With BEEF-vdW, we obtain for SrCuGa in P6_3/mmc, #194 a density of states within about 0.2 eV of the Fermi energy of 0.803 states/eV per atom. Calculations on NbPtAl2 in P4/mmm, #123 with r²SCAN-L yield a density of states within about 0.2 eV of the Fermi energy of 0.468 states/eV per atom and a Fermi-surface average of vF of 4.482 10⁵ m/s.